Ga8IrSc2(113) slab (P4/mmm)
functional: r2SCAN
work function Φ: 4.45 eV

Ba3Sn2 (P4/mbm), (100) surface
functional: r2SCAN+rVV10
work function Φ: 2.28 eV

MoSi2-type FeAl2 (I4/mmm), (001) surface
functional: r2SCAN
work function Φ: 3.32 eV

Au3BaPd2(20-21) slab (P6/mmm)
functional: r2SCAN
work function Φ: 3.76 eV